Relaxed structures from a DFT study of these cases:
- an N dangling bond (backed by two Si and one Ga) with added F near the interface of Si3N4 on the polar faces of GaN
- an N dangling bond (backed by two Si and one Ga) near the interface of Si3N4 on the polar faces of GaN

They can include metastable forms and reference structures, such as a clean host or a free molecule. Learned potentials proposed many of the starting structures, and made any amorphous part.

A periodic cell (Ga75H20N146Si50, charge +1), relaxed in HSE06:
291
Lattice="11.4786 0 0 -0.4415 11.4701 0 -0.2932 -0.2245 23.9293" pbc="T T T"
H 7.248 10.283 0.025
N 10.165 1.233 0.443
N 0.033 6.631 0.54
N 9.186 4.407 0.685
N 6.995 1.964 0.81
N 3.842 2.715 0.838
N 0.766 3.567 0.833
N 6.133 4.981 0.767
N 2.169 8.857 0.839
N 10.54 9.635 0.792
N 4.304 11.091 0.773
N 1.688 0.433 0.859
N 3.058 5.775 0.891
N 8.307 7.356 0.933
N 5.267 8.078 0.903
N 7.419 10.399 1.011
Ga 8.739 2.499 1.258
Ga 9.232 10.969 1.322
Ga 0.404 1.682 1.364
Ga 5.695 3.17 1.416
Ga 10.954 4.873 1.42
Ga 4.757 6.262 1.427
Ga 1.781 7.031 1.375
Ga 10.135 7.84 1.358
Ga 0.842 10.181 1.397
Ga 6.534 0.269 1.452
Ga 3.378 0.902 1.459
Ga 2.584 4.08 1.474
Ga 7.849 5.561 1.465
Ga 3.919 9.338 1.496
Ga 7.001 8.612 1.571
N 0.355 1.737 3.339
N 8.797 2.5 3.272
N 10.968 4.826 3.34
N 10.106 7.839 3.318
N 9.219 10.932 3.3
N 6.534 0.189 3.403
N 3.476 0.942 3.407
N 5.654 3.255 3.373
N 2.57 3.995 3.412
N 7.875 5.543 3.384
N 4.815 6.309 3.393
N 1.692 7.082 3.358
N 3.911 9.358 3.415
N 0.815 10.117 3.368
N 7.003 8.605 3.472
Ga 1.683 0.445 3.989
Ga 10.091 1.23 3.993
Ga 7.013 1.989 3.961
Ga 3.902 2.727 4.033
Ga 0.803 3.504 4.002
Ga 9.211 4.261 3.986
Ga 6.103 5.022 4.027
Ga 3.024 5.798 3.99
Ga -0.052 6.594 4.022
Ga 8.351 7.327 4.024
Ga 2.123 8.855 4.025
Ga 10.529 9.64 3.979
Ga 7.455 10.421 4.012
Ga 5.229 8.076 4.065
Ga 4.345 11.15 4.06
N 7.006 1.975 5.933
N 9.214 4.264 5.938
N 10.525 9.634 5.938
N 1.687 0.445 5.962
N 10.09 1.212 5.956
N 3.901 2.73 5.983
N 0.809 3.5 5.958
N 6.113 5.02 5.968
N 3.021 5.79 5.956
N -0.066 6.57 5.969
N 8.341 7.33 5.965
N 5.225 8.08 6
N 2.13 8.86 5.974
N 7.451 10.402 5.964
N 4.342 11.146 6.003
Ga 6.558 0.198 6.602
Ga 3.446 0.951 6.623
Ga 0.377 1.72 6.619
Ga 8.761 2.48 6.587
Ga 5.672 3.23 6.596
Ga 2.577 4.008 6.606
Ga 10.978 4.776 6.593
Ga 7.881 5.539 6.57
Ga 4.783 6.284 6.608
Ga 1.712 7.07 6.598
Ga 10.101 7.864 6.602
Ga 7.002 8.613 6.58
Ga 3.894 9.358 6.615
Ga 0.806 10.136 6.614
Ga 9.213 10.9 6.609
N 8.756 2.482 8.54
N 5.663 3.218 8.547
N 10.99 4.774 8.549
N 7.872 5.547 8.509
N 1.718 7.064 8.546
N 6.993 8.611 8.527
N 6.546 0.181 8.566
N 3.445 0.946 8.579
N 0.384 1.714 8.592
N 2.579 3.996 8.572
N 4.785 6.265 8.562
N 10.105 7.884 8.554
N 3.89 9.337 8.557
N 0.812 10.125 8.585
N 9.21 10.894 8.571
Ga 9.201 4.284 9.127
Ga -0.058 6.583 9.139
Ga 8.329 7.336 9.12
Ga 5.232 8.061 9.14
Ga 10.083 1.213 9.191
Ga 6.991 1.967 9.194
Ga 3.903 2.723 9.225
Ga 0.829 3.495 9.236
Ga 6.125 4.989 9.172
Ga 3.012 5.776 9.203
Ga 2.13 8.841 9.213
Ga 7.439 10.383 9.187
Ga 4.319 11.123 9.178
Ga 1.698 0.422 9.264
Ga 10.54 9.661 9.273
N 8.337 7.356 11.038
N 10.064 1.226 11.133
N 9.197 4.325 11.053
N 6.138 4.948 11.13
N -0.063 6.616 11.064
N 5.24 8.015 11.085
N 4.281 11.066 11.118
N 1.696 0.397 11.232
N 6.998 1.949 11.157
N 3.908 2.717 11.188
N 3.006 5.768 11.177
N 2.14 8.805 11.18
N 7.425 10.375 11.162
N 0.83 3.511 11.251
N 10.544 9.719 11.31
Ga 6.478 0.15 11.71
Ga 8.775 2.548 11.698
Ga 10.952 4.85 11.652
Ga 7.867 5.601 11.714
Ga 4.809 6.218 11.704
Ga 10.081 7.878 11.724
Ga 6.994 8.568 11.696
Ga 3.926 9.258 11.732
Ga 0.35 1.684 11.842
Ga 1.667 7.03 11.81
Ga 3.464 0.916 11.868
Ga 5.688 3.18 11.861
Ga 2.622 3.996 11.876
Ga 9.125 10.985 11.854
Ga 0.913 10.084 11.976
H 3.527 0.981 13.441
H 0.248 1.52 13.398
N 9.011 2.937 13.54
N 6.146 0.091 13.552
N 10.771 5.201 13.585
N 8.071 5.769 13.635
N 5.001 6.052 13.622
N 9.99 7.811 13.628
N 6.967 8.252 13.59
N 4.049 8.641 13.742
N 1.411 7.071 13.756
N 9.047 -0.005 13.936
N 5.48 3.063 13.869
N 3.018 4.241 13.887
H -0.046 4.535 13.998
N 1.538 9.76 13.961
Si 9.13 4.556 14.078
Si 8.394 7.404 14.148
H 4.257 9.574 14.126
Si 5.488 7.587 14.197
Si -0.24 6.822 14.265
Si 4.71 4.548 14.389
H 0.475 2.701 14.459
Si 2.381 8.31 14.489
H 9.338 10.965 14.483
Si 5.739 1.461 14.559
Si 6.98 11.204 14.622
Si 8.887 1.719 14.704
N 0.547 3.445 15.158
Si 0.901 10.578 15.25
N 7.331 1.384 15.33
Si 2.118 4.005 15.35
N 1.557 0.792 15.502
N 9.194 4.323 15.749
N 10.685 10.661 15.681
N 4.702 0.564 15.879
N 10.14 1.849 15.912
N 3.269 2.834 15.929
N 5.695 7.645 15.906
N 8.464 7.862 15.854
N 6.579 10.182 15.909
N -0.396 6.797 16.016
N 4.748 4.821 16.115
Si 3.069 1.176 16.222
Si 10.605 3.481 16.182
N 2.813 8.036 16.18
Si -0.076 0.81 16.279
H 9.009 5.109 16.355
N 1.957 5.32 16.444
Si 7.036 8.598 16.432
Si 9.797 7.593 16.9
Si 4.389 7.959 16.902
N 1.29 10.021 16.888
Si 5.284 10.908 16.896
Si 4.584 3.37 17.03
H 6.445 2.075 17.083
Si 3.472 5.432 17.219
Si 0.472 5.788 17.178
Si -0.356 10.204 17.301
N 4.241 9.619 17.486
N 11.078 4.236 17.615
Si 2.515 9.177 17.6
N 5.709 2.363 17.734
H 6.82 6.054 17.842
N 2.611 1.383 17.883
N 10.298 8.926 17.934
N -0.101 0.329 18.006
N 9.406 6.444 18.099
N 4.097 6.724 18.108
N 7.08 8.782 18.145
N 6.852 0.135 18.167
H 1.867 0.743 18.156
N 3.509 4.019 18.2
N 0.597 6.776 18.6
H 8.757 2.153 18.669
Si 7.935 6 18.802
Si 2.688 2.735 18.949
Si 7.374 10.373 18.872
N 9.671 2.221 19.104
Si 10.07 3.905 19.055
Si 5.916 1.277 19.171
N 8.367 4.436 19.344
N 2.126 8.857 19.327
Si 10.381 0.698 19.42
Si 10.567 6.53 19.393
N 8.988 10.692 19.48
Si 10.111 9.311 19.636
Si 6.514 8.139 19.718
Si 4.293 6.297 19.837
Si 1.608 7.281 19.943
N 4.994 -0.065 19.95
N 1.322 3.042 19.962
N 3.855 2.288 20.09
N 10.944 4.989 20.077
N 5.431 4.906 20.167
N 7.502 6.868 20.248
N 2.574 5.873 20.256
N 9.895 7.793 20.326
N 4.906 7.941 20.273
N 6.654 9.767 20.313
N 6.417 2.486 20.37
Si 7.127 4.052 20.446
N 2.151 0.34 20.469
Si 1.135 4.67 20.616
N -0.014 9.903 20.572
Si 1.728 10.081 20.558
Si 3.784 0.73 20.794
Si 4.913 3.366 20.764
Si 4.793 9.751 20.803
N 11.001 0.945 21.132
Si 1.14 1.607 21.051
H -0.373 10.711 21.095
N 0.701 7.368 21.547
Si 8.692 7.382 21.478
H 0.159 8.23 21.501
N 3.145 9.91 21.654
Si 7.268 10.104 21.918
N 8.377 0.288 22.147
N 7.367 4.311 22.178
N 0.783 4.835 22.321
N 8.197 8.75 22.325
N 4.519 3.636 22.412
N 9.55 6.031 22.358
N 5.535 10.159 22.395
H 7.578 0.828 22.495
N 4.077 0.947 22.466
Si 9.813 1.262 22.512
N 1.683 2.308 22.531
N 10.128 3.038 22.521
H 5.488 6.114 22.562
Si -0.163 6.238 22.65
Si 8.975 4.4 22.845
Si 0.383 3.356 23.043
Si 5.789 4.721 22.951
Si 4.058 10.837 22.956
Si 3.431 2.408 23.05
H 1.928 8.632 23.749
H 10.177 9.393 23.703
H 5.016 7.902 23.815
H 7.96 7.287 23.854

A periodic cell (FGa75H20N146Si50, charge +1, net moment 1 μB), relaxed in r2SCAN:
292
Lattice="11.4786 0 0 -0.4415 11.4701 0 -0.2932 -0.2245 23.9293" pbc="T T T"
H 7.252 10.308 0.02
N 10.168 1.23 0.448
N 0.037 6.636 0.545
N 9.184 4.408 0.689
N 6.993 1.971 0.793
N 3.844 2.722 0.842
N 0.757 3.583 0.843
N 6.134 4.989 0.761
N 2.18 8.863 0.81
N 10.54 9.643 0.763
N 4.305 11.095 0.784
N 3.064 5.782 0.856
N 8.305 7.362 0.922
N 5.269 8.084 0.888
N 1.685 0.466 1.016
N 7.423 10.407 1.01
Ga 8.73 2.514 1.256
Ga 10.131 7.838 1.342
Ga 9.23 10.978 1.321
Ga 0.326 1.764 1.399
Ga 5.708 3.19 1.412
Ga 10.944 4.899 1.423
Ga 4.759 6.267 1.413
Ga 1.788 7.026 1.362
Ga 0.829 10.11 1.387
Ga 6.547 0.28 1.451
Ga 3.473 0.937 1.49
Ga 2.587 4.099 1.469
Ga 7.847 5.569 1.459
Ga 3.931 9.338 1.495
Ga 7.002 8.619 1.559
N 0.366 1.748 3.343
N 8.805 2.512 3.269
N 10.974 4.842 3.341
N 1.7 7.104 3.343
N 10.117 7.86 3.302
N 0.827 10.148 3.335
N 9.229 10.947 3.294
N 6.54 0.206 3.4
N 3.479 0.957 3.413
N 5.662 3.269 3.368
N 2.577 4.012 3.407
N 7.882 5.559 3.378
N 4.822 6.325 3.38
N 3.918 9.374 3.409
N 7.009 8.621 3.46
Ga 1.691 0.464 4.018
Ga 10.087 1.242 4.005
Ga 7.02 2.006 3.97
Ga 3.913 2.757 4.042
Ga 0.813 3.532 4.011
Ga 9.216 4.278 3.988
Ga 6.111 5.041 4.026
Ga 3.034 5.82 3.989
Ga -0.044 6.614 4.019
Ga 8.359 7.344 4.018
Ga 2.138 8.868 4.023
Ga 10.531 9.656 3.976
Ga 7.462 10.433 4.012
Ga 5.24 8.088 4.062
Ga 4.361 11.159 4.069
N 7.018 1.997 5.933
N 9.225 4.283 5.934
N 3.031 5.816 5.947
N 10.546 9.659 5.927
N 1.7 0.466 5.966
N 10.106 1.233 5.956
N 3.913 2.753 5.983
N 0.82 3.518 5.955
N 6.125 5.042 5.963
N -0.054 6.593 5.959
N 8.356 7.355 5.954
N 5.236 8.105 5.99
N 2.138 8.889 5.963
N 7.466 10.424 5.957
N 4.354 11.17 6.002
Ga 6.575 0.219 6.609
Ga 3.461 0.977 6.636
Ga 0.389 1.742 6.637
Ga 8.774 2.503 6.595
Ga 5.688 3.254 6.604
Ga 2.587 4.035 6.61
Ga 10.989 4.8 6.596
Ga 7.896 5.564 6.569
Ga 4.795 6.309 6.607
Ga 1.722 7.096 6.599
Ga 10.116 7.887 6.604
Ga 7.015 8.633 6.581
Ga 3.905 9.379 6.618
Ga 0.82 10.159 6.636
Ga 9.228 10.918 6.614
N 8.774 2.503 8.542
N 11.007 4.8 8.541
N 7.896 5.576 8.501
N 4.801 6.298 8.549
N 1.731 7.101 8.535
N 10.126 7.916 8.547
N 7.009 8.635 8.518
N 6.564 0.204 8.565
N 3.461 0.98 8.584
N 0.406 1.734 8.6
N 5.684 3.246 8.553
N 2.59 4.028 8.563
N 3.905 9.367 8.552
N 0.833 10.16 8.598
N 9.231 10.914 8.566
Ga 9.221 4.31 9.133
Ga -0.041 6.611 9.145
Ga 8.351 7.366 9.124
Ga 5.249 8.092 9.146
Ga 10.102 1.231 9.201
Ga 7.011 1.986 9.204
Ga 3.913 2.765 9.226
Ga 0.843 3.523 9.249
Ga 6.146 5.031 9.163
Ga 3.025 5.811 9.205
Ga 2.149 8.868 9.235
Ga 7.461 10.402 9.191
Ga 4.335 11.149 9.179
Ga 1.724 0.452 9.297
Ga 10.561 9.688 9.294
N 8.366 7.392 11.033
N 10.086 1.239 11.132
N 9.216 4.347 11.05
N 6.162 5.001 11.113
N 3.016 5.807 11.147
N -0.043 6.643 11.061
N 5.26 8.056 11.079
N 4.295 11.102 11.112
N 7.015 1.965 11.178
N 3.916 2.775 11.187
N 0.836 3.53 11.238
N 2.164 8.841 11.187
N 7.45 10.396 11.152
N 1.749 0.439 11.284
N 10.576 9.752 11.319
Ga 6.499 0.149 11.722
Ga 8.809 2.569 11.707
Ga 10.975 4.876 11.664
Ga 7.898 5.637 11.717
Ga 4.808 6.261 11.705
Ga 10.112 7.908 11.742
Ga 7.015 8.592 11.71
Ga 3.525 0.977 11.846
Ga 5.701 3.239 11.775
Ga 1.688 7.059 11.826
Ga 3.95 9.289 11.766
Ga 0.363 1.716 11.865
Ga 2.599 4.063 11.927
Ga 9.144 11.002 11.879
Ga 0.947 10.109 12.024
H 0.246 1.499 13.397
N 6.09 -0.11 13.537
H 3.932 1.179 13.462
N 9.077 2.926 13.54
N 10.824 5.208 13.593
N 8.148 5.8 13.608
N 4.995 6.106 13.601
N 10.027 7.848 13.641
N 6.996 8.277 13.598
N 1.419 7.132 13.746
N 2.896 4.279 13.809
N 4.072 8.68 13.751
N 9.032 -0.031 13.925
N 5.473 3.133 13.878
H 0.013 4.543 14.011
N 1.584 9.821 13.966
Si 9.175 4.563 14.072
Si 8.429 7.426 14.148
H 4.286 9.62 14.124
Si 5.507 7.605 14.2
Si -0.202 6.842 14.273
Si 4.482 4.687 14.367
Si 5.539 1.23 14.543
H 0.412 2.644 14.454
F 6.683 3.726 14.458
Si 2.4 8.337 14.486
H 9.33 10.944 14.476
Si 6.964 11.131 14.605
Si 8.822 1.703 14.694
N 7.224 1.336 15.212
N 0.523 3.367 15.17
Si 2.142 3.874 15.287
Si 0.889 10.585 15.261
N 1.504 0.791 15.518
N 9.198 4.32 15.74
N 10.665 10.62 15.689
N 4.631 0.408 15.908
N 10.058 1.806 15.936
N 3.342 2.713 15.86
N 5.699 7.625 15.913
N 8.476 7.851 15.86
N 6.594 10.153 15.936
N -0.388 6.78 16.023
N 4.66 4.828 16.091
Si 10.584 3.433 16.182
N 2.809 8.024 16.175
Si -0.126 0.786 16.286
Si 3.003 1.15 16.294
H 9.016 5.104 16.351
N 1.925 5.226 16.413
Si 7.043 8.568 16.447
Si 9.806 7.573 16.904
Si 4.379 7.901 16.907
N 1.292 10.013 16.904
Si 5.268 10.834 16.92
H 6.396 2.037 17.041
Si 4.52 3.327 16.975
Si 3.417 5.375 17.217
Si 0.477 5.729 17.16
Si -0.36 10.179 17.308
N 4.255 9.547 17.548
N 11.051 4.184 17.624
Si 2.516 9.147 17.605
N 5.679 2.337 17.708
H 6.802 6.032 17.849
N 2.587 1.323 17.947
N -0.148 0.297 18.015
N 10.308 8.898 17.953
N 9.393 6.423 18.096
N 4.05 6.677 18.112
N 6.853 0.101 18.174
N 3.486 3.979 18.21
N 7.089 8.745 18.162
H 2.027 0.587 18.35
H 8.751 2.114 18.632
N 0.599 6.722 18.599
Si 7.924 5.977 18.799
Si 2.663 2.707 18.946
Si 7.371 10.34 18.883
Si 5.916 1.257 19.143
N 9.629 2.182 19.143
Si 10.051 3.865 19.061
N 8.349 4.41 19.341
N 2.107 8.829 19.344
Si 10.353 0.662 19.419
Si 10.56 6.491 19.38
N 8.975 10.649 19.518
Si 6.501 8.106 19.724
Si 10.11 9.276 19.651
Si 4.271 6.26 19.83
Si 1.603 7.247 19.943
N 4.976 -0.08 19.961
N 1.294 3.004 19.993
N 3.793 2.287 20.146
N 10.921 4.955 20.089
N 5.424 4.888 20.177
N 2.56 5.838 20.282
N 7.498 6.844 20.259
N 9.902 7.751 20.33
N 4.893 7.906 20.282
N 6.636 9.738 20.324
N 6.389 2.459 20.366
Si 7.109 4.022 20.436
N 2.137 0.296 20.527
Si 1.12 4.639 20.615
N -0.03 9.867 20.613
Si 1.716 10.04 20.587
Si 3.771 0.723 20.8
Si 4.889 3.354 20.753
Si 4.782 9.717 20.804
N 10.98 0.915 21.146
Si 1.119 1.571 21.061
H -0.391 10.683 21.121
Si 8.694 7.358 21.475
H 0.161 8.212 21.529
N 0.708 7.352 21.574
N 3.138 9.86 21.69
Si 7.264 10.079 21.918
N 8.359 0.274 22.162
N 7.359 4.288 22.178
N 0.779 4.808 22.331
N 8.213 8.736 22.332
N 4.513 3.627 22.418
N 9.548 6.014 22.374
N 5.535 10.131 22.415
H 7.555 0.814 22.505
N 4.065 0.922 22.486
Si 9.795 1.253 22.486
N 10.112 3.023 22.529
N 1.647 2.237 22.585
H 5.488 6.119 22.561
Si -0.16 6.223 22.648
Si 8.962 4.391 22.838
Si 5.784 4.722 22.936
Si 3.437 2.399 23.047
Si 0.364 3.339 23.046
Si 4.06 10.813 22.955
H 1.951 8.619 23.717
H 10.152 9.388 23.672
H 7.956 7.297 23.84
H 5.016 7.916 23.797

A periodic cell (FGa75H20N146Si50, charge +2), relaxed in r2SCAN:
292
Lattice="11.4786 0 0 -0.4415 11.4701 0 -0.2932 -0.2245 23.9293" pbc="T T T"
H 7.253 10.301 0.026
N 10.163 1.23 0.449
N 0.033 6.631 0.547
N 9.183 4.402 0.69
N 6.994 1.966 0.798
N 3.842 2.716 0.843
N 0.761 3.568 0.844
N 6.132 4.981 0.765
N 2.172 8.86 0.828
N 10.542 9.638 0.781
N 4.303 11.094 0.787
N 1.688 0.445 0.894
N 3.055 5.777 0.908
N 8.305 7.355 0.93
N 5.267 8.082 0.892
N 7.421 10.405 1.015
Ga 8.738 2.5 1.264
Ga 9.234 10.972 1.326
Ga 0.383 1.695 1.379
Ga 5.698 3.174 1.419
Ga 10.946 4.878 1.429
Ga 4.774 6.27 1.42
Ga 1.77 7.045 1.379
Ga 10.131 7.844 1.355
Ga 0.839 10.17 1.39
Ga 6.536 0.273 1.457
Ga 3.398 0.908 1.474
Ga 2.577 4.066 1.479
Ga 7.849 5.562 1.467
Ga 3.923 9.34 1.5
Ga 7.003 8.617 1.565
N 0.362 1.745 3.345
N 8.801 2.507 3.273
N 10.972 4.836 3.344
N 10.113 7.851 3.311
N 9.227 10.941 3.3
N 6.539 0.201 3.405
N 3.479 0.952 3.414
N 5.661 3.263 3.373
N 2.576 4.009 3.413
N 7.88 5.552 3.383
N 4.817 6.319 3.382
N 1.7 7.093 3.352
N 3.916 9.368 3.414
N 0.823 10.131 3.357
N 7.008 8.615 3.466
Ga 1.688 0.455 4.002
Ga 10.093 1.239 4
Ga 7.019 1.999 3.971
Ga 3.911 2.74 4.039
Ga 0.806 3.516 4.008
Ga 9.215 4.27 3.99
Ga 6.109 5.033 4.027
Ga 3.03 5.812 3.997
Ga -0.049 6.606 4.022
Ga 8.358 7.339 4.021
Ga 2.131 8.869 4.027
Ga 10.536 9.651 3.979
Ga 7.463 10.43 4.012
Ga 5.236 8.088 4.062
Ga 4.354 11.16 4.065
N 7.017 1.994 5.937
N 9.225 4.279 5.937
N 10.543 9.653 5.936
N 1.699 0.462 5.967
N 10.104 1.229 5.959
N 3.912 2.75 5.986
N 0.821 3.514 5.959
N 6.123 5.038 5.966
N 3.031 5.811 5.954
N -0.054 6.588 5.964
N 8.355 7.35 5.959
N 5.235 8.099 5.993
N 2.139 8.881 5.972
N 7.464 10.42 5.96
N 4.353 11.166 6.006
Ga 6.573 0.214 6.603
Ga 3.457 0.972 6.628
Ga 0.39 1.736 6.629
Ga 8.774 2.498 6.592
Ga 5.686 3.249 6.601
Ga 2.586 4.03 6.608
Ga 10.989 4.795 6.594
Ga 7.896 5.559 6.566
Ga 4.795 6.306 6.606
Ga 1.721 7.092 6.599
Ga 10.114 7.884 6.602
Ga 7.015 8.629 6.576
Ga 3.905 9.375 6.615
Ga 0.819 10.156 6.628
Ga 9.228 10.915 6.61
N 8.775 2.501 8.545
N 11.008 4.797 8.545
N 7.896 5.573 8.503
N 1.732 7.096 8.541
N 7.01 8.632 8.518
N 6.564 0.202 8.566
N 3.462 0.979 8.588
N 0.406 1.732 8.602
N 5.684 3.244 8.557
N 2.591 4.026 8.568
N 4.801 6.296 8.554
N 10.126 7.912 8.551
N 3.906 9.364 8.555
N 0.834 10.159 8.601
N 9.232 10.914 8.568
Ga 9.221 4.306 9.127
Ga -0.04 6.608 9.139
Ga 8.351 7.365 9.117
Ga 5.25 8.091 9.14
Ga 10.103 1.229 9.195
Ga 7.013 1.983 9.196
Ga 3.913 2.764 9.217
Ga 0.843 3.519 9.241
Ga 6.147 5.029 9.155
Ga 3.026 5.809 9.2
Ga 2.149 8.866 9.226
Ga 7.463 10.4 9.181
Ga 4.336 11.148 9.167
Ga 1.723 0.452 9.288
Ga 10.561 9.686 9.282
N 8.366 7.392 11.033
N 10.091 1.24 11.133
N 9.217 4.346 11.051
N 6.165 5.002 11.113
N -0.042 6.642 11.062
N 5.263 8.055 11.081
N 7.454 10.394 11.148
N 4.297 11.101 11.11
N 7.018 1.962 11.178
N 3.919 2.776 11.195
N 0.839 3.53 11.242
N 3.02 5.807 11.154
N 2.165 8.84 11.187
N 1.752 0.441 11.291
N 10.578 9.75 11.32
Ga 6.505 0.145 11.708
Ga 8.811 2.567 11.701
Ga 10.976 4.875 11.653
Ga 7.901 5.636 11.7
Ga 4.814 6.262 11.696
Ga 10.112 7.907 11.727
Ga 7.017 8.594 11.702
Ga 3.531 0.974 11.823
Ga 5.709 3.24 11.763
Ga 1.689 7.06 11.814
Ga 3.951 9.289 11.751
Ga 0.364 1.718 11.865
Ga 2.601 4.062 11.911
Ga 9.147 11.002 11.865
Ga 0.945 10.109 12.008
H 0.245 1.515 13.402
N 6.095 -0.125 13.527
H 3.992 1.2 13.471
N 9.074 2.928 13.539
N 10.82 5.207 13.59
N 8.151 5.808 13.605
N 5.004 6.108 13.602
N 10.023 7.831 13.634
N 6.995 8.285 13.599
N 1.424 7.121 13.749
N 2.906 4.29 13.823
N 4.069 8.678 13.752
N 9.033 -0.03 13.924
N 5.478 3.14 13.881
H 0.006 4.537 14.002
N 1.573 9.807 13.968
Si 9.177 4.559 14.07
H 4.284 9.621 14.116
Si 8.421 7.438 14.153
Si 5.507 7.617 14.199
Si -0.202 6.832 14.275
Si 4.508 4.688 14.373
Si 5.529 1.223 14.507
H 0.415 2.652 14.458
F 6.685 3.741 14.467
Si 2.402 8.337 14.481
H 9.332 10.946 14.472
Si 6.965 11.129 14.597
Si 8.82 1.7 14.685
N 7.216 1.335 15.193
N 0.519 3.376 15.176
Si 2.127 3.897 15.302
Si 0.881 10.578 15.26
N 1.502 0.787 15.509
N 9.194 4.33 15.74
N 10.66 10.62 15.691
N 4.628 0.421 15.898
N 10.053 1.811 15.935
N 3.32 2.733 15.866
N 5.701 7.629 15.914
N 8.477 7.859 15.862
N 6.59 10.158 15.934
N -0.387 6.786 16.026
N 4.67 4.832 16.096
Si 10.574 3.436 16.187
N 2.812 8.023 16.177
Si -0.133 0.788 16.285
Si 2.999 1.15 16.28
H 9.011 5.116 16.346
N 1.928 5.242 16.428
Si 7.042 8.575 16.45
Si 9.806 7.581 16.909
Si 4.384 7.903 16.911
N 1.288 10.011 16.902
Si 5.273 10.851 16.913
H 6.401 2.039 17.038
Si 4.526 3.333 16.974
Si 3.426 5.386 17.224
Si 0.467 5.737 17.17
Si -0.363 10.186 17.312
N 4.244 9.559 17.529
N 11.046 4.194 17.626
Si 2.507 9.15 17.613
N 5.669 2.324 17.697
H 6.808 6.032 17.845
N 2.583 1.33 17.932
N -0.145 0.304 18.015
N 10.307 8.903 17.959
N 9.398 6.433 18.105
N 4.056 6.686 18.116
N 6.846 0.106 18.171
N 3.488 3.981 18.203
N 7.084 8.753 18.163
H 1.987 0.609 18.315
H 8.745 2.119 18.65
N 0.598 6.73 18.607
Si 7.926 5.979 18.8
Si 2.664 2.705 18.945
Si 7.369 10.349 18.886
Si 5.901 1.254 19.148
N 9.634 2.189 19.141
Si 10.052 3.867 19.067
N 8.356 4.417 19.346
N 2.106 8.833 19.344
Si 10.359 0.672 19.431
Si 10.562 6.502 19.392
N 8.974 10.661 19.514
Si 6.504 8.118 19.729
Si 10.104 9.291 19.654
Si 4.279 6.269 19.838
N 4.974 -0.085 19.955
N 1.3 3.011 19.981
Si 1.605 7.253 19.952
N 3.818 2.279 20.115
N 10.935 4.963 20.087
N 5.427 4.892 20.164
N 6.394 2.466 20.349
N 2.566 5.845 20.282
N 7.503 6.853 20.258
N 9.891 7.763 20.337
N 4.896 7.912 20.283
N 6.639 9.746 20.326
Si 7.118 4.024 20.442
N 2.139 0.305 20.512
Si 1.135 4.64 20.625
N -0.031 9.872 20.613
Si 1.716 10.05 20.592
Si 3.773 0.722 20.801
Si 4.89 3.358 20.754
Si 4.781 9.723 20.815
N 10.985 0.919 21.147
Si 1.123 1.578 21.065
H -0.393 10.68 21.137
Si 8.687 7.36 21.495
H 0.167 8.228 21.534
N 0.693 7.353 21.562
N 3.134 9.865 21.685
Si 7.258 10.09 21.927
N 8.358 0.279 22.158
N 7.361 4.285 22.177
N 0.779 4.818 22.334
N 8.198 8.738 22.334
N 4.513 3.628 22.413
N 9.547 6.012 22.368
N 5.527 10.138 22.412
H 7.562 0.812 22.531
N 4.076 0.929 22.476
Si 9.8 1.249 22.511
N 10.121 3.025 22.523
N 1.669 2.278 22.554
H 5.491 6.109 22.559
Si -0.165 6.227 22.663
Si 8.966 4.383 22.846
Si 5.787 4.714 22.947
Si 4.053 10.82 22.969
Si 3.431 2.395 23.053
Si 0.373 3.34 23.053
H 1.94 8.631 23.736
H 10.174 9.397 23.689
H 7.952 7.287 23.849
H 5.016 7.915 23.801
